| compound | symmetry | system | theory | remark | result | experiment |
|---|---|---|---|---|---|---|
| TiRu3C | Pm-3m | - | MACE-MPA-0 (machine-learned potential) | - | formation energy -0.21 eV per atom | - |
| cadmium tin arsenide | P-4m2, tetragonal | - | RPA@r²SCAN | - | formation energy -0.13 eV per atom | CdSnAs2 (I-42d): formation enthalpy -60.7 kJ/mol |
| AuInPd2 | P4mm, tetragonal | - | MACE-MPA-0 (machine-learned potential) | - | lowest optical phonon at the zone centre (negative if imaginary) 76.96 cm⁻¹ | - |
| Mo2SnC | P-6m2, hexagonal | with the lattice vectors of Mo2GaC | DFT (PBEsol) | - | phonon-limited resistivity at 300 K 25.4 μΩ cm | - |
| BaSr2O3 | Immm, orthorhombic | - | Hartree-Fock+SOC | - | shear modulus (Hill average) 50.02 GPa; Young's modulus (Hill average) 125.2 GPa; Poisson's ratio (Hill average) 0.251; longitudinal speed of sound in a polycrystal 5.401 km/s; transverse speed of sound in a polycrystal 3.113 km/s | - |
| W3Ta8Mo | Immm | at 16 GPa | EAM (force field) | - | lowest optical phonon at the zone centre (negative if imaginary) 67.90 cm⁻¹ | - |
| Na4BaP2 | R-3m, rhombohedral | - | DFT (PBEsol) | doubtful | mean electronic relative permittivity 8.497; long-wavelength refractive index (mean over directions) 2.915 | - |
| Cs2N3I | P4/mbm | - | DFT (r2SCAN) | - | volume 30.6 Å³ per atom | - |
| P2SSe2 | C2/m, monoclinic | - | PET-OMAD-S+D3(BJ) (machine-learned potential) | doubtful: it relaxed to a cell whose proportions differ from the given one's by over 8% | volume 18.6 Å³ per atom | - |
| Pd2Co3In3 | P-62m | - | AM05 | - | magnetic moment 0.52 μB per atom | - |
| Pd4Se | P-421c | - | PET-OMat-S (machine-learned potential) | - | volume 16.2 Å³ per atom | - |
| Y3ScO6 | R-3 | +2% uniaxial strain along [11-20], other dimensions held | HISS | - | computed smallest direct gap 6.918 eV | - |
| Ta2Ge | I4/mcm, tetragonal | - | vdW-DF-C09 | - | density of states within about 0.2 eV of the Fermi level 0.609 states/eV per atom | - |
| HfTiSi | Ima2, orthorhombic | - | DFT (PBEsol) | - | density of states within about 0.2 eV of the Fermi level 0.479 states/eV per atom; shear modulus (Hill average) 102.1 GPa; Young's modulus (Hill average) 248.7 GPa; Poisson's ratio (Hill average) 0.218; longitudinal speed of sound in a polycrystal 5.797 km/s; transverse speed of sound in a polycrystal 3.481 km/s | - |
| CsRbLi2Te2 | P4mm, tetragonal | with the lattice vectors of CsRbLi2Se2 | r²SCAN+D3(BJ)-ATM | without LO-TO splitting | highest zone-center phonon 382 cm⁻¹ | - |
| Ca3Mg3Zn2 | P-62m, hexagonal | - | PET-OMAD-S (machine-learned potential) | - | volume 26.0 Å³ per atom | - |